Task: estimate the r²SCAN result for Sb substituting for Si at the Σ5 (310)[001] symmetric tilt grain boundary in fluorite CoSi2 (substituting on the most compressed Si site, one solute atom per 0.89 nm²) (remark: not checked against measurements).
Answer: impurity segregation energy with respect to a substitutional lattice site in bulk CoSi2 (negative if bound) 0.22 eV